According to ωB97X-D3(BJ), the product-side complex on the gas-phase ligand-exchange pathway from InCl<sub>3</sub> + Ga(CH<sub>3</sub>)<sub>3</sub> to In(CH<sub>3</sub>)Cl<sub>2</sub> + Ga(CH<sub>3</sub>)<sub>2</sub>Cl (multiplicity = 1) has a Ga–Cl distance (bond formed in the reaction) of 2.38 Å and a Mayer bond order of the Ga–Cl bond formed in the reaction of 0.52.
At the r2SCAN molecular dynamics level, the recoil ejection of H from the surface of (2×1)-reconstructed Si(100) surface with one H per dimer atom, to which 3.4 HCl per nm² are then added (PKA: H with 1 H–Si bond to the surface, depth from topmost atom: 2.10 Å, E<sub>PKA</sub> = 3.711 eV, direction: outward normal, cell: 1.18 nm², temperature: 0 K, one trajectory) shows a site-projected magnetic moment of the H (atomic spheres) at 2.14 fs of 0.00 Bohr magnetons, a site-projected magnetic moment of the H (atomic spheres) at 4.96 fs of 0.00 Bohr magnetons, a site-projected magnetic moment of the H (atomic spheres) at 9.23 fs of 0.33 Bohr magnetons, a site-projected magnetic moment of the H (atomic spheres) at 15.25 fs of 0.36 Bohr magnetons, a site-projected magnetic moment of the H (atomic spheres) at 22.88 fs of 0.38 Bohr magnetons and a site-projected magnetic moment of the H (atomic spheres) at 33.13 fs of 0.38 Bohr magnetons.
At the r²SCAN level, an O atom (bonded to 3 In; 3.19 Å from the defect) at interstitial H (charge -1; as a hydroxyl; nearest metals Zn at 2.3 Å, Zn at 2.5 Å, In at 2.8 Å, Zn at 3.3 Å and In at 3.3 Å) in amorphous oxide of In and Zn in the atomic ratio 1:1 (remark: such values missed their lab check; a learned potential made the glass; it may ionize in a larger cell; metals trap two of the electrons, and in HSE06 such forms are almost never as stable as charge +1) shows a ¹⁷O quadrupolar coupling constant C_Q of 5.24 MHz and a η<sub>Q</sub> of 0.24.
At the HSE06 ΔSCF on r2SCAN+rVV10 geometries level, a Cl atom (bonded to Al) of intact adsorbed AlMe2Cl on amorphous SiO<sub>2</sub> with a surface fluorine density of 4.1 nm⁻² (surface concentration Γ = 0.69 nm⁻²) (remark: its lab check passed, but had no case like this; one small patch, and a learned potential made the glass; the surface is metastable, as it has a lower form; at best metastable, as a reacted form is lower) shows a Cl 2p3/2 binding energy (referenced to the vacuum level of the adsorbate-free surface, calibrated to one measured line) of 204.41 eV.
At the RPBE on r2SCAN geometries level, the W primary knock-on atom (PKA) in WSe<sub>2</sub> (tungsten diselenide) (2H polytype, 6-fold Se-coordinated, 150-atom supercell at 0 K, r2SCAN+rVV10 lattice constants, recoil ~3° off a bond axis, pointing away from that neighbour, 42° from the nearest bond direction, 47° from the c axis, impact parameter 1.4 Å to the Se atom 3.9 Å ahead, single trajectory at a 24.8 eV recoil) (remark: not checked against measurements) shows a highest potential energy of any trajectory frame, referenced to the ideal crystal of 18.75 eV.
According to ωB97X-D3(BJ), an intermediate of the gas-phase ligand exchange Zr(N(CH3)2)4 + AlCl3 → Zr(N(CH3)2)3Cl + Al(N(CH3)2)Cl2 (singlet, with both the old and the new bonds, off the path) has a Zr-N bond length (bond that breaks during the reaction) of 2.27 Å, a Mayer bond order for the zirconium–nitrogen bond that undergoes cleavage in the reaction of 0.48, an Al-Cl bond length (bond that breaks during the reaction) of 2.18 Å, a Mayer bond order for the aluminum–chlorine bond that undergoes cleavage in the reaction of 0.86, a Zr–Cl distance (bond formed in the reaction) of 2.80 Å and a Mayer bond order of the Zr–Cl bond formed in the reaction of 0.39.
At the harmonic transition-state theory on optB88-vdW//rev-vdW-DF2 level, the reaction Ni(iPr-dad)2* → Ni(iPr-dad)* + iPr-dad* on Ni/Si-terminated NiSi(111) precovered with 7.8 Ni per nm² (1.54 nm² cell, iPr-dad: 1,4-diisopropyl-1,4-diazabutadiene) (remark: the same calculation in rev-vdW-DF2 missed its lab check on clean surfaces' barriers; DFT didn't follow the whole path; may be too fast, as any rise to the separated fragments isn't counted) shows a log10(k<sub>1</sub>/s⁻¹), forward step, T = 200 °C of 1.8, a log10(k<sub>1</sub>/s⁻¹), forward step, T = 300 °C of 4.0, a log10(k<sub>1</sub>/s⁻¹), forward step, T = 400 °C of 5.5 and a log10 of the reactive sticking coefficient at 300 °C of 0.0.
At the RPBE//rev-vdW-DF2 level, Ir(CO)<sub>2</sub> adsorbed on the Ir(100) surface (remark: the same calculation in rev-vdW-DF2 missed its lab check) shows a formation energy referenced to solid Ir and gas-phase CH<sub>4</sub>, H<sub>2</sub>O and H<sub>2</sub> of 2.54 eV.
At the harmonic transition-state theory on RPBE//rev-vdW-DF2 level, the reaction SiCl3OH* → SiCl2OH* + Cl* on Mo/Si-terminated tetragonal MoSi2(110) shows a log10(k<sub>1</sub>/s⁻¹), forward step, T = 200 °C of 12.3, a log10(k<sub>1</sub>/s⁻¹), forward step, T = 300 °C of 12.3, a log10(k<sub>1</sub>/s⁻¹), forward step, T = 400 °C of 12.3, a log10 of the reverse rate constant in s⁻¹ at 300 °C, per site at unit coverages of 7.9 and a log10 of the reactive sticking coefficient at 300 °C of -2.5.
According to HISS, interstitial O near the interface of orthorhombic Hf0.5Zr0.5O2(100) on amorphous SiO2 (4.4 Å into the amorphous SiO2 from interface 1, bonded to 2 Si at charge 0, bonded to 2 Si at charge -2, Fermi level at the VBM of orthorhombic Hf0.5Zr0.5O2, against O2 molecules) (remark: one site in one model; the defect moves or rebonds away from this site; not checked against measurements) has a defect formation energy E<sub>f</sub> for q = 0 of 1.05 eV and a defect formation energy E<sub>f</sub> for q = -1 of 4.63 eV.
At the TASK level, substitutional Sc on an Al site near the amorphous Al<sub>2</sub>O<sub>3</sub>/amorphous InGa<sub>3</sub>Zn<sub>2</sub>O<sub>8</sub> interface (at a depth of 0.1 Å in amorphous InGa<sub>3</sub>Zn<sub>2</sub>O<sub>8</sub> from interface 1, 5-fold coordinated by O) (remark: one site in one model; shallow levels aren't counted) shows a thermodynamically stable charge state for all Fermi levels in the gap of amorphous InGa<sub>3</sub>Zn<sub>2</sub>O<sub>8</sub> of 0.00 e.
At the RPBE level, Co diffusion in bulk hcp Ru (remark: the same calculation in r2SCAN missed its lab check) shows an E<sub>m</sub> of the substitutional Co–Ru vacancy pair of 1.95 eV.
At the ωB97X-D3(BJ) level, gaseous Cr(CO)4(PH3)⁻ (doublet, anion of: tetracarbonyl(phosphine)chromium) shows a shortest Cr–C bond length (central atom to ligand) of 1.804 Å, a longest center-to-ligand Cr–C distance of 1.867 Å, a Cr–P separation of 2.254 Å, a minimum bond angle θ(C–Cr–C) of 91 °, a widest angle at chromium between two Cr–C bonds of 162 ° and a smallest C–Cr–P valence angle of 89 °.
At the r²SCAN level, an O atom (bonded to 4 In; 3.42 Å from the defect) at interstitial H (charge +1; as a hydroxyl; nearest metals In at 2.6 Å, In at 2.6 Å, Zn at 2.7 Å, In at 2.8 Å and In at 3.3 Å) in amorphous In-Ga-Zn-O (In:Ga:Zn = 10:1:1) (remark: not checked against measurements; a learned potential made the glass; without the cell's charged background, about 0.2 eV higher per unit of positive charge; with the core hole its sign may differ) shows a ΔE<sub>B</sub>(O 1s, initial state) with respect to the pristine-film O average of 0.57 eV and an initial-state oxygen 1s core-electron binding energy minus that of the same atom without the defect of -0.07 eV.
According to RPBE ΔSCF on r2SCAN+rVV10 geometries, a surface Ta atom (bonded to 2 H and 10 Ta, and to Si of the adsorbate; 0.2 Å above the adsorbate-free surface's top heavy atom) beside the adsorbed product of the step SiH4 → SiH3* + H* on adsorbate-free Ta(110) (surface concentration Γ = 0.81 nm⁻²) (remark: its lab check passed, but had no case like this; the product may have lower forms) has a BE(Ta 4f7/2) relative to the Fermi edge with single-line experimental calibration of 22.13 eV and a Ta 4f7/2 binding energy shift relative to the substrate peak of 0.56 eV.
According to HSE, Al-site Mn in alpha-alumina [R-3c] (total magnetic moment 4 μB for q = 0 and 5 μB for q = -1) (remark: the carrier changes its orbital on the way; such barriers missed their lab check, and real ones can be far lower) has a ΔE<sub>b</sub> for electron capture, q = 0 (classical, from potential energy curves along the configuration coordinate) of 0.98 eV, a Marcus activation energy for electron capture by the defect in charge state 0 of 1.02 eV and a Marcus barrier for hole capture in charge state -1 of 0.74 eV.
According to LAK with a full core hole on r2SCAN geometries, an O atom (of a hydroxyl; neighbours Ga at 1.90 Å (which has 4 O), Zn at 1.97 Å (4 O); H at 1.032 Å; 1.03 Å from the defect) at interstitial H (charge +1; as a hydroxyl; nearest metals Ga at 2.3 Å, Zn at 2.3 Å, Ga at 2.7 Å, Ga at 3.0 Å and Ga at 3.6 Å) in amorphous oxide of Ga and Zn in the atomic ratio 5:1 (spectrum broadened by 1 eV, photon energies calibrated using the experimental ZnO peak) (remark: not checked against measurements; a learned potential made the glass) has an absolute height of the 1st of 4 peaks in the oxygen K-edge absorption spectrum of 1.04 Mb, an O K-edge absorption cross section at the 2nd of 4 peaks of 0.88 Mb, an O K-edge absorption cross section at the 3rd of 4 peaks of 0.96 Mb and an O K-edge absorption cross section at the 4th of 4 peaks of 0.51 Mb.
According to r²SCAN, an O atom (bonded to 2 Ga and 1 Zn; 2.87 Å from the defect) at an O vacancy holding one H (charge -1; as H on metal; the missing O was bonded to 2 Ga and 2 Zn; nearest metals Ga at 1.8 Å, Zn at 2.2 Å, Ga at 2.4 Å, Zn at 3.3 Å and Ga at 3.6 Å) in amorphous In-Ga-Zn-O (In:Ga:Zn = 1:3:2) (remark: such values missed their lab check; a learned potential made the glass; metals trap two of the electrons, and in HSE06 such forms are almost never as stable as charge +1) has a ¹⁷O quadrupolar coupling constant C_Q of 4.71 MHz and a η<sub>Q</sub> of 0.67.
According to rev-vdW-DF2//r2SCAN+rVV10, the reaction Zr* + F* + Hacnac(g) → Zr(acnac)* + HF(g) (acnac = 4-iminopent-2-en-2-olate) at a top Zr atom (originally bonded to 6 F) on β-phase ZrF<sub>4</sub>(100) (1.54 nm² surface cell) (remark: not checked against measurements) has a reaction energy of the ligand uptake step of -0.80 eV.
At the r²SCAN level, Zn<sub>2</sub>SnO<sub>4</sub> (P<sub>4122</sub>) with 12.5% Zr substitution for Sn (1.5×10²¹ cm⁻³) (regularly spaced neutral dopants, constrained to the pristine r2SCAN cell, no SO coupling) (remark: not checked against measurements) shows a number of mobile carriers per dopant in the bands of the host of 0.00.
According to HSE06+D3(BJ), S-on-O substitution near the interface between an amorphous HfO<sub>2</sub> overlayer and a MoS<sub>2</sub> monolayer (at a depth of 1.2 Å in amorphous HfO<sub>2</sub> from interface 1, 3-fold coordinated by Hf) (remark: one site in one model) has a spin-only total magnetic moment of the supercell, charge state +1 of 1 Bohr magnetons, a d(S–Hf), shortest bond of the S atom, q = +1 of 2.577 Å, an intrinsic atomic orbital charge, S atom, q = +1 of -0.37 e and a peak single-atom spin from Hirshfeld population analysis, on S, in the +1 charge state of 0.56 Bohr magnetons.
At the HSE06 on r2SCAN geometries level, an O atom (bonded to 3 In and 1 Ga; 2.51 Å from the defect) at an O vacancy with one H 2.3 Å away (charge -1; as H on metal; the missing O was bonded to 1 In, 2 Ga and 1 Zn; the metals nearest to the vacant site are Ga at 1.6 Å, In at 1.7 Å, Ga at 2.5 Å, Zn at 2.6 Å and In at 3.7 Å) in amorphous In-Ga-Zn-O (In:Ga:Zn = 1:2:1) (remark: such values missed their lab check; a learned potential made the glass; metals trap two of the electrons, and in HSE06 such forms are almost never as stable as charge +1) shows a ¹⁷O quadrupolar coupling constant C_Q of 3.24 MHz.
According to r²SCAN, RuSi (ruthenium monosilicide) [Pm-3m] (uniaxial tension along [111] superimposed on a constant hydrostatic pressure of 4 GPa, other stress components relaxed, stress and strain relative to the hydrostatic state) (remark: past the first instability in r2SCAN) has a lowest phonon frequency at 10% tensile strain (small-supercell wavevectors, translational modes excluded, negative if imaginary) of -2.15 THz and a lowest phonon frequency at 17.5% tensile strain (small-supercell wavevectors, translational modes excluded, negative if imaginary) of -4.03 THz.
At the LAK on r2SCAN geometries level, a Zn atom (bonded to 4 O; 3.58 Å from the defect) at interstitial H (charge -1; as H on metal; nearest metals Ga at 1.7 Å, Ga at 1.8 Å, Zn at 2.7 Å, Zn at 3.0 Å and Ga at 3.1 Å) in amorphous oxide of Ga and Zn in the atomic ratio 2:1 (remark: such values missed their lab check; a learned potential made the glass; usually not the lowest form at this charge) shows a zinc-67 quadrupolar coupling C_Q of 13.3 MHz.